Calculated properties

Calculations on the (11$\bar{2}$0) surface plane of trigonal ScCuTe$_{2}$ (P3m1, trigonal) with DFT (r2SCAN) yield an E$_{surf}$ of 0.47 J m⁻².
With DFT (r2SCAN), we obtain for cubic AlInLi$_{2}$ (F$\bar{4}$3m, cubic) a G-modulus of 32 GPa and a Young's modulus of 78 GPa.